DFT results

1. FeSbO4 (Cmmm): r2SCAN+rVV10 formation energy per atom -1.66 eV per atom
2. Cs3Au3Bi2 (R-3m, no. 166): r2SCAN formation energy per atom -0.48 eV per atom
3. Fe2SiB2 (I4/mmm, no. 139): r2SCAN formation energy per atom -0.18 eV per atom
4. CsLi3Cd2Se4 (Imm2, no. 44): r2SCAN formation energy per atom -1.17 eV per atom